formula  case  method  remark  result
thermal ALD MoSi<sub>2</sub> grown on Si-terminated (10-11) hexagonal MoSi<sub>2</sub> with MoF<sub>6</sub>, SiCl<sub>4</sub> and H<sub>2</sub> dosed in that order  doses: 10 Pa for 2 s then 100 Pa for 10 s then 100 Pa for 10 s, with 5 s purges  a mean-field microkinetic model on rev-vdW-DF2 (worse than guessing on published processes)  this model missed its lab check; saturation is unsure, as dense layers rebuild the surface; self-limited growth, off the film's composition  net Mo growth per cycle at 400 °C 0.87 atoms/nm²; net Si growth per cycle at 400 °C 0.00 atoms/nm²
thermal atomic layer deposition of Mo<sub>5</sub>Si<sub>3</sub> from MoCl<sub>4</sub> followed by Si<sub>2</sub>H<sub>6</sub> on the Si-terminated Mo<sub>5</sub>Si<sub>3</sub>(110) surface  doses: 10 Pa for 2 s then 100 Pa for 10 s, with 5 s purges  a mean-field microkinetic model on RPBE//rev-vdW-DF2 (worse than guessing on published processes)  this model missed its lab check; some by-products' volatility is assumed; self-limited growth, off the film's composition  net Mo growth per cycle at 300 °C 1.1 atoms/nm²; net Si growth per cycle at 300 °C 2.1 atoms/nm²